Computed values

Q: What does r2SCAN meta-GGA give for monoclinic NaBaP3O6N3H3 (space group C2/m)?
A: The optical dielectric constant is 2.71, the phonon contribution to the static permittivity is 4.50, the refractive index is 1.65, the n_max − n_min is 0.036, the reflectivity below the band gap is 0.060 and the high-frequency polarizability α∞ is 17.4 Å³ per formula unit.

Task: estimate the r2SCAN meta-GGA result for colusite Cu13Ge3WS16 (at 300 K) (remark: metallic, and in good metals electrons carry most of the heat; the lattice part leaves out scattering by electrons, so may be too high).
Answer: κph 3.8 W/mK, lattice contribution to thermal conductivity in the isotopically pure limit 3.8 W/mK, lattice thermal conductivity of a polycrystal with 100 nm grains 1.9 W/mK, lattice thermal diffusivity 1.8 mm²/s, constant-volume heat capacity 2.10 MJ/(m³ K) and mode-heat-capacity-weighted average anharmonic linewidth as a percentage of frequency 6.0